Simulation summary

According to rev-vdW-DF2, the band of the skeletal bend at CH bonded to two C and Zr (the lower in wavenumber of 2 such; 2 modes per cell) at the reacting site after the step O-SiMe3* + ZrCp(NMe2)3 → O-Zr(C5H5)(NMe2)2* + SiMe3(NMe2) (earlier: SiMe3(NMe2) binds at O-H and loses NMe2 as HNMe2) on α-cristobalite SiO2(101) with 4.9 single silanols per nm² (1.6 nm² cell) (remark: such values missed their lab check in r2SCAN+rVV10; the product may have lower forms) has an intensity-weighted mean harmonic frequency of 605 cm⁻¹.